Calculations on dissolved Cu in nickel disilicide (Fm$\bar{3}$m) (chemical potentials bounded by the elemental phases or spontaneous vacancy formation, competing compounds not considered) with optB86b-vdW on r2SCAN geometries (remark: not checked against measurements) yield an equilibrium activation energy of diffusion as an interstitial, from its most stable site (Ni-rich) of 4.19 eV and an equilibrium activation energy of diffusion as an interstitial, from its most stable site (Si-rich) of 3.70 eV.